{"compound": "second transition state in the aqueous cleavage of the Si-N bond of Si(NH2)2F-NHSiH3 (a cluster model of silicon nitride) by F⁻", "system": "3 further explicit waters, etchant at 1 mol/L, associative path; at this point: 2 H transfers", "method": "B3LYP-D4/C-PCM", "distance between the central Si and the leaving N [Å]": 1.747, "abs(ν_imag) [1/cm]": 906}
{"compound": "Rh", "space_group": "Fm3̄m", "system": "helium at an interstitial site (Heᵢ), in a 1 bar helium atmosphere, barring compound formation", "method": "RPBE on rescaled r2SCAN geometries", "remark": "not checked against measurements", "log10 of the equilibrium concentration of dissolved He in atoms per host atom at 100 °C": -75.0, "log10 of the equilibrium concentration of dissolved He in atoms per host atom at 400 °C": -43.9, "log10 of the equilibrium concentration of dissolved He in atoms per host atom at 800 °C": -29.5}
{"compound": "gas-phase insertion pathway from MoO₂I₂ + SiH₂ to MoO₂(SiH₂I)I", "method": "PBE0-D3(BJ) on a saddle from the learned potential OrbMol-v2", "remark": "not checked against measurements; DFT didn't confirm this saddle", "electronic energy of the transition structure in step 2 of the 2-step singlet mechanism referenced to the isolated reactants [kJ/mol]": -201.5}
{"compound": "TaSi₂", "space_group": "P6₂22", "system": "Ta on Si's site paired with one Si vacancy", "method": "r²SCAN", "remark": "not checked against measurements", "activation volume of migration in the basal plane [Å3]": 3.5, "ν* (Vineyard), ⊥ c [THz]": 3.7, "unstable-mode frequency (magnitude) at the saddle point for a jump in the ab plane [THz]": 2.2}
{"compound": "Gd-substituted rutile TiO₂ (16-f.u. supercell, 2 Gd_Ti, 1 oxygen vacancy)", "system": "space group P1, lowest-energy configuration sampled, fully relaxed at zero pressure, a ≤ b in the parent rutile frame", "method": "LDA", "remark": "the same calculation in r2SCAN+rVV10 missed its lab check; the rutile cell is partly reconstructed; the rutile cell can't hold a distortion that may lower it; the cell is polar, so this may be a frozen ferroelectric's response; undoped rutile TiO2 comes out much too soft", "polar soft-mode frequency ωSM along a [1/cm]": 239, "wavenumber of the soft transverse optical phonon polarised along b [1/cm]": 246, "soft-mode wavenumber along c [1/cm]": 54, "Δε_soft/ε_ion along a": 0.13, "relative contribution of the soft mode to the lattice dielectric constant along b": 0.13, "Δε_soft/ε_ion along c": 0.46}
{"compound": "methylated amorphous SiO₂ with 2.8 Si-CH₃/nm² and 1.4 OH/nm² (model of SiOCH)", "system": "reaction [C4H10O3P]* + Ru(chd)(CO)3 → [C4H10O3P]Ru(chd)(CO)2* + CO (Ru(chd)(CO)3 = tricarbonyl(1,3-cyclohexadiene)ruthenium) at a full inhibitor layer of butylphosphonic acid (bound by BuPO3H2 + OH* → PC4H10O3* + H2O; 0.7 per nm²), 1.45 nm² periodic slab, gas held at 10 Pa", "method": "transition-state theory on rev-vdW-DF2//r2SCAN+rVV10", "remark": "not checked against measurements; an unconfirmed saddle; one patch of a glass that a learned potential made; the slab may have a lower form; with estimated vibrations", "Arrhenius parameter Ea for the rate constant from the adsorbed state at 250 °C [eV]": 2.44, "log10 of the forward rate constant from the adsorbed state (s⁻¹) at 250 °C": -12.0, "log10 of the reverse rate constant in s⁻¹ at 250 °C": 3.1, "log10 γ (γ = reaction probability per collision) at 250 °C": -25.3}
{"compound": "hydroxylated monoclinic HfO₂(1̄11) surface (2.3 terminal OH/nm², 2.3 bridging OH/nm²)", "system": "surface O atom (bonded to 3 Hf, and to Hf of the adsorbate; 1.3 Å below the adsorbate-free surface's top heavy atom) beside the adsorbed product of the step O-Hf(NEtMe)3* → O-HfH(NEtMe)2* + MeN=CHMe (earlier: Hf(NEtMe)4 binds at O-H and loses NEtMe as HNEtMe), 0.76 nm⁻² coverage", "method": "r2SCAN+rVV10", "remark": "the product may have lower forms", "d_min(O–Hf) [Å]": 2.19, "max. O-Hf bond distance [Å]": 2.30, "length of the O-Hf bond to the adsorbed species [Å]": 2.14}
{"compound": "GaN", "space_group": "P63mc", "system": "ordered alloy with In on 1 of 6 Ga sites, wurtzite structure, neutral Ga5InN6 cell of symmetry P31m, in tension along [0001], other stresses relaxed", "method": "r²SCAN", "true axial stress σt under 13.8% tensile strain [GPa]": 30.7, "true axial stress σt under 15% tensile strain [GPa]": 28.2}